First-principles data

crystal & space group & system & theory & remark & ΔΦ relative to the clean surface [eV] \\
\hline
Cu & Fm-3m & foreign Al atom on the (111) crystal face, surface: vicinal (332) (unreconstructed), step: B (close-packed, triangular microfacet), terrace width: 11.7 Å, line density: 1 Al/7.6 Å of step, site: substitutional Al_Cu (top layer, mid-terrace) & PBEsol & converged only to about 0.04 eV & 0.00 \\
Pd & Fm-3m & foreign Cd atom on the (111) crystal face, Cd_Pd substitution in the A-step edge row, unreconstructed (557) vicinal with 13.4 Å wide terraces, 1 Cd per 8.2 Å of step & PBEsol & converged only to about 0.04 eV & -0.14 \\
Ru & P63/mmc & solute In on the (0001) surface, unreconstructed, with the A step (close-packed, with a square microfacet), on the vicinal (01-19) surface with terraces 10.5 Å wide on average, between A and B steps in turn, one In per 8.1 Å of step, with In in place of a step-edge Ru atom & PBEsol & converged only to about 0.04 eV & -0.01 \\
Mo & Im-3m & foreign Cu atom on the (110) crystal face, Cu terrace adatom, non-reconstructed (5 4 -1) slab, steps ∥ [1-11], 11.5 Å terraces, 8.1 Å of step per adatom & PBEsol & converged only to about 0.04 eV & -0.14 \\
Pt & Fm-3m & adsorbed atomic H on the (111) surface, unreconstructed, with the A step (close-packed, with a square microfacet), on the vicinal (557) surface with terraces 13.6 Å wide, one H per 8.3 Å of step, with H in the terrace's middle, in an hcp hollow, bonded to 3 Pt of the terrace & PBEsol & converged only to about 0.04 eV & -0.02 \\
Ag & Fm-3m & adsorbed atomic Cl on the (111) surface, unreconstructed, with the A step (close-packed, with a square microfacet), on the vicinal (557) surface with terraces 14.1 Å wide, one Cl per 8.6 Å of step, with Cl at the step, in an hcp hollow, bonded to 2 Ag of the step's edge and 1 Ag of the terrace & PBEsol & converged only to about 0.04 eV & 0.35 \\
Rh & Fm-3m & adsorbed atomic O on the (111) surface, unreconstructed, with the B step (close-packed, with a triangular microfacet), on the vicinal (332) surface with terraces 12.3 Å wide, one O per 8.0 Å of step, with O at the step, in an fcc hollow, bonded to 2 Rh of the step's edge and 1 Rh of the terrace & PBEsol & converged only to about 0.04 eV & 0.26 \\